Simulation summary

formula  case  theory  remark  result
missing O atom with 2 H atoms added, near the boundary of amorphous Al$_2$O$_3$ on amorphous InGaZn$_4$O$_7$  at a depth of 0.7 Å in amorphous Al$_2$O$_3$ from interface 1  HSE06  one site in one model; a metastable level; the passivant doesn't stay bonded at the defect; includes a wider rearrangement of the stack; this method missed its lab check  +3/+2 CTL referenced to the VBM of amorphous InGaZn$_4$O$_7$ 1.11 eV
V_O + N near the interface of a-HfO$_2$ on a-InGaZn$_4$O$_7$  at a depth of 6.7 Å in amorphous InGaZn$_4$O$_7$ from interface 1  HSE06  one site in one model; the glass itself may hold the carrier; includes a wider rearrangement of the stack; this method missed its lab check  +2/+1 CTL referenced to the VBM of amorphous InGaZn$_4$O$_7$ 1.60 eV; +2/0 CTL referenced to the VBM of amorphous InGaZn$_4$O$_7$ 1.72 eV; +1/-1 CTL referenced to the VBM of amorphous InGaZn$_4$O$_7$ 1.70 eV